{"compound": "ZnCd7S2Se4Te2", "space_group": "Imm2", "method": "vdW-DF3-opt1", "remark": "doubtful: it includes the strain energy of another functional's geometry", "excess enthalpy over a mechanical mixture of Amm2 Cd₄SSe₂Te and Amm2 Zn₄SSe₂Te [meV/atom]": 20.46}